Task: estimate the DFT-r2SCAN result for tetragonal AlNaTe2 (I-42d).
Answer: pressure coefficient of the mean refractive index 29.73 10⁻³ per GPa, maximum stress-optic coefficient 97.38 per TPa and maximum M2 (longitudinal acoustic mode) 51.5 10⁻¹⁵ s³/kg

Task: estimate the GW (G0W0@r2SCAN) result for NaNbOCl4 (C2).
Answer: calculated band gap Eg 4.72 eV

Q: What does DFT-HSE06 give for rhombohedral CrAlO3 (R3c)?
A: The calculated minimum vertical gap between the valence and conduction bands is 4.79 eV.

Q: What does r2SCANh give for tetragonal AlLiSiS4 (I-4)?
A: The calculated band gap Eg is 4.50 eV.